Simulation summary

RPA@PBEsol//r2SCAN+rVV10 run on initially bare α-Al2O3(1-102), after replacing 1.6 O per nm² by 2 Cl each, reaction O(surface) + 2 HCl(g) → 2 Cl(surface) + H2O(g), 1.22 nm² cell (remark: not checked against measurements; a rebuilt layer, which a real surface needn't reach) finished: average ΔE of reaction over the coverage range from zero to the present coverage = -1.09 eV
r2SCAN+rVV10 run on 12.8 Cl atoms nm⁻² on initially bare CoSi₂(111) ending in a Si-Co-Si trilayer, reaction HCl(g) → Cl(surface) + 1/2 H2(g), A = 1.10 nm² per surface cell (remark: not checked against measurements; a rebuilt layer, which a real surface needn't reach) finished: average ΔE of reaction over the coverage range from zero to the present coverage = -0.93 eV
r2SCAN+rVV10 run on GaN(10-10), with one F on each top Ga and one H on each top N, after adsorbing 6.1 HF per nm², reaction HF(g) → HF(surface, split or whole), 0.99 nm² cell (remark: not checked against measurements; a rebuilt layer, which a real surface needn't reach) finished: average ΔE of reaction over the coverage range from zero to the present coverage = -0.87 eV, mean reaction energy between 4.1 nm⁻² and this coverage = -1.04 eV
r2SCAN+rVV10 run on restructured C54 TiSi₂(001) with 0.6 N nm⁻² adsorbed on the initially bare surface, reaction NH3(g) → N(surface) + 3/2 H2(g), A = 1.57 nm² per surface cell (remark: not checked against measurements; a rebuilt layer, which a real surface needn't reach) finished: average ΔE of reaction over the coverage range from zero to the present coverage = -0.77 eV
r2SCAN+rVV10 run on initially bare Si(100), with buckled dimers (p(2×2)), after adsorbing 13.5 F per nm², reaction 1/2 F2(g) → F(surface), 1.18 nm² cell (remark: this method missed its lab check on metals; a rebuilt layer, which a real surface needn't reach) finished: average ΔE of reaction over the coverage range from zero to the present coverage = -4.55 eV, mean reaction energy between 10.2 nm⁻² and this coverage = -4.17 eV
rev-vdW-DF2//r2SCAN+rVV10 run on niobium (110) surface, bare before adsorption, with 3.3 × 10¹⁴ Br atoms/cm² adsorbed, reaction Br(g) → Br(surface), A = 0.92 nm² per surface cell (remark: r2SCAN+rVV10 missed its lab check) finished: average ΔE of reaction over the coverage range from zero to the present coverage = -4.46 eV
RPBE//r2SCAN+rVV10 run on tantalum (110) surface, bare before adsorption, with 4.3 × 10¹⁴ Cl atoms/cm² adsorbed, reaction 1/2 Cl2(g) → Cl(surface), A = 0.92 nm² per surface cell (remark: r2SCAN+rVV10 missed its lab check) finished: average ΔE of reaction over the coverage range from zero to the present coverage = -2.88 eV, mean reaction energy between 3.3 nm⁻² and this coverage = -2.62 eV
rev-vdW-DF2//r2SCAN+rVV10 run on germanium (100) surface, initially bare with p(2×2) buckled dimers, with 12.5 × 10¹⁴ S atoms/cm² adsorbed, reaction H2S(g) → S(surface) + H2(g), A = 1.28 nm² per surface cell (remark: r2SCAN+rVV10 missed its lab check on metals; a rebuilt layer, which a real surface needn't reach) finished: average ΔE of reaction over the coverage range from zero to the present coverage = -0.68 eV
rev-vdW-DF2//r2SCAN+rVV10 run on aluminum (100) surface, bare before adsorption, with 6.3 × 10¹⁴ N atoms/cm² adsorbed, reaction 1/2 N2(g) → N(surface), A = 1.27 nm² per surface cell (remark: r2SCAN+rVV10 missed its lab check; a rebuilt layer, which a real surface needn't reach) finished: average ΔE of reaction over the coverage range from zero to the present coverage = -1.89 eV, mean reaction energy between 3.1 nm⁻² and this coverage = -2.13 eV
r2SCAN+rVV10 run on I-for-H exchanged 4H-SiC(0001) (1.0 per nm²) starting from one H on every top Si, reaction H(surface) + HI(g) → I(surface) + H2(g), A = 0.98 nm² per surface cell (remark: this method missed its lab check on metals; on the hexagonally stacked one of this polytype's two terraces) finished: average ΔE of reaction over the coverage range from zero to the present coverage = -0.84 eV
RPBE//r2SCAN+rVV10 run on silver (111) surface, bare before adsorption, with 20.8 × 10¹⁴ O atoms/cm² adsorbed, reaction O(g) → O(surface), A = 0.86 nm² per surface cell (remark: r2SCAN+rVV10 missed its lab check; a rebuilt layer, which a real surface needn't reach; the slab may be too thin) finished: average ΔE of reaction over the coverage range from zero to the present coverage = -2.86 eV
rev-vdW-DF2//r2SCAN+rVV10 run on fluorinated m-HfO₂(001) [7.6 bridging F nm⁻², 5.7 O nm⁻² → 2 F each], reaction O(surface) + 2 HF(g) → 2 F(surface) + H2O(g), A = 1.05 nm² per surface cell (remark: not checked against measurements; the starting surface has a lower form) finished: average ΔE of reaction over the coverage range from zero to the present coverage = -1.31 eV, mean reaction energy between 3.8 nm⁻² and this coverage = -0.75 eV